Computed values

We ran LDA on monoclinic (P21/c) ZrO2 with Y on 6.25% of the cation sites and compensating vacancies on 1.56% of the O sites, with the dopants filling adjacent cation planes in turn, normal to the polar phase's b axis (stress-free, Zr30Y2O63 cell) (remark: not checked against measurements) and found that its shortest edge of the pseudocubic cell is 5.107 Å, its middle edge of the pseudocubic cell is 5.189 Å and its longest edge of the pseudocubic cell is 5.259 Å.

When a (100) superlattice of rutile TiO2 and SnO2 (1 and 1 cation planes in turn, stress-free, space group Cmm2, the ideal rutile cell's axes) is calculated with LDA (remark: the same calculation in r2SCAN+rVV10 missed its lab check; the cell is polar, so this may be a frozen ferroelectric's response; undoped rutile TiO2 comes out much too soft), the soft-mode frequency along a is 237 cm-1, the soft-mode frequency along b is 237 cm-1, the soft-mode frequency along c is 108 cm-1, the soft-mode share of the ionic permittivity along a is 0.32, the soft-mode share of the ionic permittivity along b is 0.32 and the soft-mode share of the ionic permittivity along c is 0.71.

When the reaction Si2Cl6 → Si(SiCl3)Cl2* + Cl* at a full inhibitor layer of butanethiol (bound by BuSH → C4H9* + S* + ½ H2; 2.7 per nm²) on clean W(110) (1.48 nm² cell, gas at 10 Pa) is calculated with transition-state theory on rev-vdW-DF2//r2SCAN+rVV10 (remark: not checked against measurements; from a constrained structure, not a true saddle; the true top may be higher; with estimated vibrations), the log10 of the rate constant of the reaction from the adsorbed state in s⁻¹ (400 °C) is 8.4.

We ran LAK on r2SCAN geometries on an O atom (bonded to 2 In and 1 Ga; 2.86 Å from the defect) at an O vacancy holding two H (charge 0; as two H on metals; the missing O was bonded to 1 In and 2 Ga; nearest metals Ga at 1.9 Å, Ga at 2.0 Å, In at 2.2 Å, In at 3.2 Å and Ga at 3.2 Å) in amorphous In-Ga oxide (In:Ga = 1:1) (remark: such values missed their lab check; a learned potential made the glass) and found that its quadrupole coupling C_Q of ¹⁷O is 4.74 MHz.

We ran r2SCAN+rVV10 on zinc- and silicon-codoped wurtzite AlN, with 8.33% and 8.33% of cation sites occupied, respectively ((0001) film at +2% biaxial strain, one quasi-random Al40Zn4Si4N48 cell, uniform polarization reversal through the layered hexagonal structure) and found that its volume per cation site (at the transition state) is 18.83 Å³, its c/a ratio (at the transition state) is 1.374 and its calculated band gap (at the transition state) is 3.71 eV.

We ran r2SCAN ΔSCF on r2SCAN+rVV10 geometries on a Si atom (bonded to 2 N and 2 C) of intact adsorbed SiMe2(NMe2)2 on amorphous HfO2 with 6.7 OH per nm² (coverage 0.84 per nm²) (remark: not checked against measurements; one small patch, and a learned potential made the glass) and found that its core-level Si 2p3/2 binding-energy shift (relative to Si bonded to 2 N and 2 C in gaseous SiMe2(NMe2)2) is -0.37 eV, its initial-state part of the Si 2p3/2 shift (relative to Si bonded to 2 N and 2 C in gaseous SiMe2(NMe2)2) is 0.61 eV and its final-state (screening) part of the Si 2p3/2 shift (relative to Si bonded to 2 N and 2 C in gaseous SiMe2(NMe2)2) is -0.98 eV.

We ran rev-vdW-DF2//r2SCAN+rVV10 on the etch step *AuF + *F → AuF2(g) (the Au is an adatom, and takes F from the terrace) on Au(111) with a terrace F density of 7.7 per nm² (1.16 nm² cell) (remark: not checked against measurements; the initial surface has a lower form) and found that its activation barrier is 0.05 eV.

We ran a collision-limit estimate on PBE0-D3(BJ) on the gas-phase reaction Sr(allyl)2 → Sr(allyl) + allyl (remark: not checked against measurements) and found that its log10 of an upper bound on the high-pressure rate constant in s⁻¹ (200 °C) is -6.1, its log10 of an upper bound on the high-pressure rate constant in s⁻¹ (300 °C) is -1.7 and its log10 of an upper bound on the high-pressure rate constant in s⁻¹ (400 °C) is 1.4.